At the r2SCAN with half a core hole level, the mean spectrum of 8 random O atoms in indium gallium oxide (amorphous, 3 In per 1 Ga) (defect-free, quenched sample 6, 1 eV broadening, energy scale calibrated to ZnO's measured peak) (remark: such values missed their lab check; a learned potential made the glass) shows an O K-edge XANES onset energy at σ = 0.25 Mb of 531.60 eV, a spectral centroid Ec of the oxygen K-edge absorption in the range 528 to 548 eV of 538.67 eV, an energy of the 1st of 2 peaks in the oxygen K-edge X-ray absorption spectrum of 533.7 eV and a position of the 2nd of 2 oxygen K-edge absorption peaks of 537.5 eV. At the LAK with a full core hole on r2SCAN geometries level, an O atom (neighbours Ga at 1.85 Å (which has 4 O), Ga at 1.88 Å (5 O), In at 2.21 Å (5 O); 3.9 Å from the defect) at an O vacancy (charge +2; the missing O was bonded to 2 In and 1 Ga; nearest metals In at 2.1 Å, In at 2.7 Å, Ga at 3.0 Å, Ga at 3.0 Å and Ga at 3.2 Å) in indium gallium oxide (amorphous, 1 In per 1 Ga) (1 eV broadening, energy scale calibrated to ZnO's measured peak) (remark: such values missed their lab check; a learned potential made the glass; includes a lasting rearrangement of the glass) shows an O K-edge XANES onset energy at σ = 0.25 Mb of 532.23 eV, a spectral centroid Ec of the oxygen K-edge absorption in the range 528 to 548 eV of 538.73 eV, an energy of the 1st of 2 peaks in the oxygen K-edge X-ray absorption spectrum of 534.7 eV and a position of the 2nd of 2 oxygen K-edge absorption peaks of 538.4 eV. At the r2SCAN with a full core hole level, an O atom (neighbours Ga at 1.85 Å (which has 4 O), Ga at 1.86 Å (4 O), Zn at 2.03 Å (4 O); 3.43 Å from the defect) at an O vacancy (charge 0; the missing O was bonded to 1 In, 1 Ga and 1 Zn; nearest metals In at 1.3 Å, Ga at 1.7 Å, Zn at 3.2 Å, In at 3.4 Å and Zn at 3.5 Å) in amorphous In-Ga-Zn oxide (In:Ga:Zn = 1:2:1) (1 eV broadening, energy scale calibrated to ZnO's measured peak) (remark: such values missed their lab check; a learned potential made the glass; includes a lasting rearrangement of the glass) shows an O K-edge XANES onset energy at σ = 0.25 Mb of 532.45 eV, a spectral centroid Ec of the oxygen K-edge absorption in the range 528 to 548 eV of 538.61 eV, an energy of the 1st of 2 peaks in the oxygen K-edge X-ray absorption spectrum of 534.1 eV and a position of the 2nd of 2 oxygen K-edge absorption peaks of 538.5 eV. According to r2SCAN with a full core hole, an O atom (neighbours Zn at 2.04 Å (which has 4 O), In at 2.14 Å (6 O), In at 2.17 Å (6 O), In at 2.21 Å (6 O)) in indium zinc oxide (amorphous, 2 In per 1 Zn) (defect-free, quenched sample 8, 1 eV broadening, energy scale calibrated to ZnO's measured peak) (remark: such values missed their lab check; a learned potential made the glass) has an O K-edge XANES onset energy at σ = 0.25 Mb of 531.80 eV, a spectral centroid Ec of the oxygen K-edge absorption in the range 528 to 548 eV of 538.43 eV, an energy of the 1st of 3 peaks in the oxygen K-edge X-ray absorption spectrum of 533.6 eV, a position of the 2nd of 3 oxygen K-edge absorption peaks of 536.1 eV and a position of the 3rd of 3 oxygen K-edge X-ray absorption peaks of 537.9 eV. According to r2SCAN with a full core hole, an O atom (neighbours Ga at 1.84 Å (which has 4 O), Zn at 1.95 Å (4 O), Zn at 1.97 Å (5 O), Zn at 2.35 Å (5 O)) in amorphous In-Ga-Zn oxide (In:Ga:Zn = 1:3:6) (defect-free, quenched sample 5, 1 eV broadening, energy scale calibrated to ZnO's measured peak) (remark: such values missed their lab check; a learned potential made the glass) has an O K-edge XANES onset energy at σ = 0.25 Mb of 532.60 eV, a spectral centroid Ec of the oxygen K-edge absorption in the range 528 to 548 eV of 538.46 eV, an energy of the 1st of 3 peaks in the oxygen K-edge X-ray absorption spectrum of 534.9 eV, a position of the 2nd of 3 oxygen K-edge absorption peaks of 542.7 eV and a position of the 3rd of 3 oxygen K-edge X-ray absorption peaks of 546.2 eV. According to LAK with a full core hole on r2SCAN geometries, an O atom (neighbours Ga at 1.85 Å (which has 4 O), Ga at 1.86 Å (4 O), In at 2.11 Å (5 O)) in amorphous In-Ga oxide (In:Ga = 1:2) (defect-free, quenched sample 8, 1 eV broadening, energy scale calibrated to ZnO's measured peak) (remark: such values missed their lab check; a learned potential made the glass) has an O K-edge XANES onset energy at σ = 0.25 Mb of 532.81 eV, a spectral centroid Ec of the oxygen K-edge absorption in the range 528 to 548 eV of 538.66 eV, an energy of the 1st of 4 peaks in the oxygen K-edge X-ray absorption spectrum of 534.6 eV, a position of the 2nd of 4 oxygen K-edge absorption peaks of 537.1 eV, a position of the 3rd of 4 oxygen K-edge X-ray absorption peaks of 542.6 eV and an O K-edge XAS peak position (4th of 4 peaks) of 547.0 eV. At the LAK with a full core hole on r2SCAN geometries level, the mean spectrum of 8 random O atoms in indium gallium oxide (amorphous, 1 In per 5 Ga) (defect-free, quenched sample 6, 1 eV broadening, energy scale calibrated to ZnO's measured peak) (remark: such values missed their lab check; a learned potential made the glass) shows an O K-edge XANES onset energy at σ = 0.25 Mb of 532.67 eV, a spectral centroid Ec of the oxygen K-edge absorption in the range 528 to 548 eV of 538.67 eV and a photon energy hν of the single maximum in the O K-edge photoabsorption cross-section of 534.6 eV. According to LAK with a full core hole on r2SCAN geometries, an O atom (neighbours In at 2.08 Å (which has 6 O), In at 2.12 Å (5 O), In at 2.22 Å (6 O)) in amorphous InGaZnO4 of low density (5.53 g/cm³) (defect-free, quenched sample 5, 1 eV broadening, energy scale calibrated to ZnO's measured peak) (remark: such values missed their lab check; a learned potential made the glass) has an O K-edge XANES onset energy at σ = 0.25 Mb of 531.12 eV, a spectral centroid Ec of the oxygen K-edge absorption in the range 528 to 548 eV of 538.18 eV, an energy of the 1st of 3 peaks in the oxygen K-edge X-ray absorption spectrum of 532.8 eV, a position of the 2nd of 3 oxygen K-edge absorption peaks of 540.7 eV and a position of the 3rd of 3 oxygen K-edge X-ray absorption peaks of 544.3 eV. According to r2SCAN with a full core hole, an O atom (neighbours Ga at 1.80 Å (which has 4 O), Ga at 1.85 Å (4 O), In at 2.28 Å (5 O); 3.38 Å from the defect) at an O vacancy (charge +2; the missing O was bonded to 1 In and 2 Ga; nearest metals Ga at 2.4 Å, In at 2.5 Å, Ga at 3.4 Å, In at 3.4 Å and Ga at 3.4 Å) in amorphous indium gallium zinc oxide with an atomic ratio of In:Ga:Zn = 2:3:1 (1 eV broadening, energy scale calibrated to ZnO's measured peak) (remark: such values missed their lab check; a learned potential made the glass; includes a lasting rearrangement of the glass) has an O K-edge XANES onset energy at σ = 0.25 Mb of 532.06 eV, a spectral centroid Ec of the oxygen K-edge absorption in the range 528 to 548 eV of 538.62 eV, an energy of the 1st of 3 peaks in the oxygen K-edge X-ray absorption spectrum of 533.7 eV, a position of the 2nd of 3 oxygen K-edge absorption peaks of 538.6 eV and a position of the 3rd of 3 oxygen K-edge X-ray absorption peaks of 545.3 eV. At the r2SCAN with half a core hole level, an O atom (neighbours Zn at 1.94 Å (which has 4 O), Zn at 1.95 Å (4 O), In at 2.11 Å (5 O); 3.9 Å from the defect) at an O vacancy (charge 0; the missing O was bonded to 1 In and 3 Zn; nearest metals Zn at 1.6 Å, Zn at 2.1 Å, Zn at 2.3 Å, In at 2.6 Å and Zn at 3.3 Å) in indium zinc oxide (amorphous, 1 In per 5 Zn) (1 eV broadening, energy scale calibrated to ZnO's measured peak) (remark: such values missed their lab check; a learned potential made the glass) shows an O K-edge XANES onset energy at σ = 0.25 Mb of 530.78 eV, a spectral centroid Ec of the oxygen K-edge absorption in the range 528 to 548 eV of 538.55 eV, an energy of the 1st of 3 peaks in the oxygen K-edge X-ray absorption spectrum of 534.4 eV, a position of the 2nd of 3 oxygen K-edge absorption peaks of 538.0 eV and a position of the 3rd of 3 oxygen K-edge X-ray absorption peaks of 543.0 eV. According to LAK with a full core hole on r2SCAN geometries, an O atom (neighbours Zn at 1.92 Å (which has 4 O), In at 2.04 Å (4 O), In at 2.07 Å (5 O)) in amorphous In-Zn oxide (In:Zn = 5:1) (defect-free, quenched sample 4, 1 eV broadening, energy scale calibrated to ZnO's measured peak) (remark: such values missed their lab check; a learned potential made the glass) has an O K-edge XANES onset energy at σ = 0.25 Mb of 531.42 eV, a spectral centroid Ec of the oxygen K-edge absorption in the range 528 to 548 eV of 538.60 eV, an energy of the 1st of 4 peaks in the oxygen K-edge X-ray absorption spectrum of 533.2 eV, a position of the 2nd of 4 oxygen K-edge absorption peaks of 537.0 eV, a position of the 3rd of 4 oxygen K-edge X-ray absorption peaks of 543.5 eV and an O K-edge XAS peak position (4th of 4 peaks) of 546.7 eV. At the r2SCAN with half a core hole level, an O atom (neighbours Ga at 1.87 Å (which has 4 O), Zn at 2.00 Å (4 O), Zn at 2.06 Å (3 O), Zn at 2.08 Å (4 O)) in gallium zinc oxide (amorphous, 1 Ga per 5 Zn) (defect-free, quenched sample 1, 1 eV broadening, energy scale calibrated to ZnO's measured peak) (remark: such values missed their lab check; a learned potential made the glass) shows an O K-edge XANES onset energy at σ = 0.25 Mb of 532.24 eV, a spectral centroid Ec of the oxygen K-edge absorption in the range 528 to 548 eV of 538.79 eV and a photon energy hν of the single maximum in the O K-edge photoabsorption cross-section of 537.1 eV.